Simulation summary

A C atom (in C2H4O2; bonded to 2 O and C, and to Si of the surface) of reacted acetic acid (inserted into a surface Si-Si bond) on Si(100)-(2×1):H,NH2 with one of each on every dimer and all NH2 along the same edge of the row (surface concentration Γ = 0.85 nm⁻²) was studied in HSE06 ΔSCF on r2SCAN+rVV10 geometries (remark: other products may be lower), where its C 1s core-electron binding energy (CEBE) from the adsorbate-free substrate's vacuum level on a scale anchored to one measured line equals 291.46 eV.
SiBr2I adsorbate on TaSi2(10-12), Si-terminated was studied in rev-vdW-DF2 (remark: some starts fell apart, so it may be short-lived), where its minimum adsorbate–surface Si–Ta distance equals 2.57 Å, its minimum adsorbate–surface I–Si distance equals 3.08 Å, its minimum adsorbate–surface I–Ta distance equals 3.10 Å, its d_max(Br-Si) within the adsorbate equals 2.29 Å and its length of the Si–I bond in the adsorbed state equals 2.72 Å.
Within r2SCAN+rVV10, single Hf adatom on a free-standing pristine 1H-MoSe2 monolayer (transition state for permeation through the layer) (remark: the top is a crossing of two electronic states; a lower path may be missing; the highest hop lies on one face, not in the crossing) is found to have a structural deformation energy of the sheet of 1.08 eV.
Within ωB97M-V//ωB97X-D3(BJ), gaseous GaEt3 (name: triethylgallium (TEGa)) (remark: not checked against measurements; the ion is at best metastable) is found to have an adiabatic electron affinity (AEA) of -0.09 eV and an anion vertical electron detachment energy (VEDE) of 0.67 eV.
cleavage of the MoCl2–F bond in gas-phase MoFCl2 was studied in ωB97M-V//ωB97X-D3(BJ) (remark: not checked against measurements), where its ΔE_diss(0 K) equals 5.22 eV.
Within ωB97M-V//ωB97X-D3(BJ), an intermediate species in the vapor-phase ligand exchange of AlF3 with Al(CH3)3 producing Al(CH3)F2 and Al(CH3)2F (singlet state, after bond formation but before bond cleavage) (remark: not checked against measurements) is found to have a relative enthalpy at 298 K (vs. separated reactants) of -163.2 kJ/mol.
Within r2SCAN ΔSCF on r2SCAN+rVV10 geometries, a surface Cu atom (bonded to 9 Cu, and to C of the adsorbate; 0.2 Å above the adsorbate-free surface's top heavy atom; one of 2 alike) beside intact adsorbed hexafluorobutadiene on bare Cu(111) slab (surface concentration Γ = 1.14 nm⁻²) (remark: its lab check passed, but had no case like this) is found to have a Cu 2p3/2 BE (vs. EF, one-point calibration to experiment) of 932.82 eV, a Cu 2p3/2 BE shift from the substrate signal of 0.02 eV, an initial-state term of ΔEB(Cu 2p3/2) relative to the substrate line of 0.28 eV and a relaxation contribution to the Cu 2p3/2 chemical shift with respect to the substrate peak of -0.26 eV.
Within r2SCAN+rVV10 + transition-state theory with a kT/h prefactor, a regular Si-O bond near the interface of HfO2/SiO2 on Si0.75Ge0.25(001) strained to Si (0.5 Å into the amorphous SiO2 from interface 1, the upper (001) face of Si0.75Ge0.25 against SiO2, total charge 0, reaction: Si-O + H2 → Si-H + H-O) (remark: one path at one site in one model; may include a change elsewhere in the stack; the reactants have a lower arrangement; not checked against measurements) is found to have a log10(k_forward [s⁻¹]), ZPE included, at 125 °C of -12.0 and a log10(k_forward [s⁻¹]), ZPE included, at 400 °C of -1.6.
A Ga atom (bonded to 5 O; 3.42 Å from the defect) at interstitial H (charge -1; as a hydroxyl; nearest metals Ga at 2.3 Å, Ga at 2.6 Å, In at 2.9 Å, Ga at 2.9 Å and Zn at 3.0 Å) in amorphous phase of InGaZnO4 (270 K/ps quench) was studied in DFT (r2SCAN) (remark: not checked against measurements; a learned potential made the glass; metals trap two of the electrons, and in HSE06 such forms are almost never as stable as charge +1; includes a lasting rearrangement of the glass; without the cell's charged background, about 0.2 eV higher per unit of positive charge; with the core hole its sign may differ), where its initial-state Ga 1s core-level shift (CLS) from the mean Ga binding energy in the defect-free film equals 0.25 eV and its ΔEB(Ga 1s, initial state) with respect to the same site in the defect-free cell equals -0.04 eV.
An H atom (neighbours Ga at 1.64 Å (which has 3 O), Zn at 1.86 Å (4 O); nearest O at 2.81 and 2.87 Å) at an O vacancy holding one H (charge +1; as H on metal; the missing O was bonded to 1 In, 1 Ga and 1 Zn; nearest metals Ga at 1.7 Å, Zn at 1.9 Å, In at 2.9 Å, Zn at 3.5 Å and Ga at 3.5 Å) in a-In–Ga–Zn–O with cation ratio In:Ga:Zn = 1:2:1 was studied in DFT (r2SCAN) (remark: such values missed their lab check, which had only other elements; a learned potential made the glass; includes a lasting rearrangement of the glass), where its ²H quadrupolar coupling constant (C_Q) equals 0.082 MHz and its quadrupolar asymmetry equals 0.03.
the reaction between adsorbed NH3 and one fluorine adatom giving surface-bound NH2 and HF on the Si-terminated (011) face of MnP-structured RhSi (axes chosen so that b < a < c) was studied in optB88-vdW//rev-vdW-DF2 (remark: the same calculation in rev-vdW-DF2 missed its lab check; the saddle is mainly another motion than the bond's breaking; the top lies below the separated reactants or products), where its activation barrier from reactants adsorbed at infinite separation equals 1.39 eV.
a free-standing (100) slab of polar orthorhombic (Pca21) ZrO2 with 6 cation layers (top and bottom surfaces each with 4 adsorbed H2O per 26 Å² cell, polar direction c) was studied in r2SCAN on r2SCAN+rVV10 geometries (remark: the same calculation in r2SCAN+rVV10 missed its lab check), where its surface energy per unit area (mean of both faces, relative to the crystal and free H2O at 0 K) equals -1.0 J m⁻² and its integral adsorption energy per H2O, starting from the uncovered film (negative for exothermic uptake) equals -0.986 eV.
Within r2SCAN+SOC, PdSrAs (P63/mmc, hexagonal) (r2SCAN-relaxed structure) is found to have a ρ₀λ product along a (constant mean free path approximation) of 11.8 ×10⁻¹⁶ Ω m², a ρ₀λ product along c (constant mean free path approximation) of 105 ×10⁻¹⁶ Ω m² and a ρλ (constant λ, from direction-averaged σ) of 16.7 ×10⁻¹⁶ Ω m².
Within ωB97M-V//ωB97X-D3(BJ), the gas-phase dissociation GaMe2(NHMe)⁺ → GaMe(NHMe) + CH3⁺ (remark: not checked against measurements) is found to have a reaction energy for dissociation at 0 K of 5.15 eV.
a vacancy on an O site in an Mo(110)/a-SiO2/Mo(110) stack enriched by 1.8 O atoms per square nanometre (interface #1, 1.7 Å from the electrode's outermost atomic layer, first shell of 2 Mo and 1 Si, 8.9×10¹³/cm²) was studied in LAK (remark: one site in one model; only metastable here; includes a wider rearrangement of the stack; not checked against measurements), where its formation energy at the Fermi energy of the electrode, using the O2 molecule as the chemical potential reference equals 4.40 eV, its energy cost of moving oxygen from this site to an interstitial site deep in the electrode (negative when favourable) equals 3.38 eV and its energy cost of taking O from this site to the nearer interface (negative = energy gain) equals 0.33 eV.
the IrH2F + F⁺ + 2e⁻ channel in the electron ionization of gas-phase IrH2F2 was studied in CCSD(T)//ωB97X-D3(BJ) (remark: not checked against measurements), where its thermodynamic energy threshold E_thr at 0 K equals 21.44 eV.